CuMg₃S₂Te₂ (C2) by GGA-PBEsol -> crystallographic density D_x 3.714 g/cm³, mean nearest-neighbor separation 2.407 angstrom, unit cell dimension a 12.64 angstrom, unit-cell parameter b 6.167 angstrom, lattice parameter c 5.717 angstrom, angle between the a and c axes of the conventional cell 113.9 degrees
C₂OTi₃ (C2/m) by LDA -> near-Fermi-level density of states (DOS, window half-width ≈ 0.4 eV) 0.346 states/eV per atom
(100) Cu₂InSc₂ surface (P4/mbm), 14.3 Å thin film by r2SCAN+SOC -> near-Fermi-level density of states (DOS, window half-width ≈ 0.2 eV) 0.806 states/eV per atom
La₄SbTe₇ (P4̄m2), Se_Te (site 2 of 5), 1 of 14 replaced by r2SCAN+SOC (remark: doubtful) -> near-Fermi-level density of states (DOS, window half-width ≈ 0.4 eV) 0.174 states/eV per atom
BaTiO₃ (barium titanate) (C2/m), (001)-oriented surface, 12.1 Å thin film by GGA-PBEsol -> E_vac − E_VBM 6.26 eV
(112̄0) Cd₂MgS₄Zn surface (R3m), 10.0 Å thin film by SevenNet-l3i5+D3(BJ) (machine-learned potential) -> surface energy σ 0.61 J m-2
BaCuSbSe3 (P21/m) by GGA-PBEsol -> mean atomic volume 26.4 A^3/atom
AlAuNb (I4mm) by HISS -> near-Fermi-level density of states (DOS, window half-width ≈ 0.4 eV) 0.378 states/eV per atom
InGaAl4Sb6 (P1), neutral Sb vacancy (site 5 of 6), 24-atom cell by HSE (remark: doubtful) -> total spin magnetic moment of the cell 0.000 μB, maximum spin magnetic moment on a single atom 0.000 μB
BaCaSe₄Sr₂ (P2/m), neutral Ca_Sr (site 1 of 2), 32-atom cell, μ_i = μ_i(pure element) by HSE -> energy of formation 0.34 eV
PbSe₂ (lead diselenide) (Pa3̄), Te_Se, 1 of 16 replaced by SCAN+rVV10 (remark: doubtful: it includes the strain energy of another functional's geometry) -> substitutional energy 0.24 eV
Co₁₀HfLa (Pmmm), neutral Laᵢ, 24-atom supercell by r²SCAN -> maximum change in position of a host atom 0.654 angstrom